r2SCAN gives X2-YSO an electron effective mass mn* (density of states) of 0.62 m₀, a conduction-band effective DOS at room temperature of 1.2e+19 cm^-3, an energy offset of the second conduction band from the first of 0.33 eV, a mh* of 4.0 m₀, a valence-band density-of-states effective mass of 7.3 m₀ and a NV (300 K) of 4.9e+20 cm^-3.

r2SCAN+rVV10 predicts that monoclinic Na2 Np1 Se3 (C2/m) has an electron effective mass mn* (density of states) of 18 m₀, a conduction-band effective DOS at room temperature of 2e+21 cm^-3, an energy offset of the next same-spin conduction band of 0.07 eV, a mh* of 11 m₀, a valence-band density-of-states effective mass of 9.0 m₀ and a NV (300 K) of 6.8e+20 cm^-3.

r2SCAN+rVV10 gives C3H6N14O2 (P-1) an electron effective mass mn* (density of states) of 10 m₀, a conduction-band effective DOS at room temperature of 8.2e+20 cm^-3, an energy offset of the second conduction band from the first of 0.00 eV, a mh* of 8.0 m₀, a valence-band density-of-states effective mass of 7.9 m₀ and a NV (300 K) of 5.6e+20 cm^-3.

r2SCAN gives tetragonal As2 Ca1 Si1 (I-42d) an electron effective mass mn* (density of states) of 1.3 m₀, a conduction-band effective DOS at room temperature of 3.6e+19 cm^-3, an energy offset of the second conduction band from the first of 0.31 eV, a mh* of 0.36 m₀, a valence-band density-of-states effective mass of 0.39 m₀ and a NV (300 K) of 6.2e+18 cm^-3.